First-principles data

gaseous PtHMe3 (name: hydridotrimethylplatinum) was studied in ωB97X-D3(BJ), where its largest C-Pt-H angle equals 177 degrees.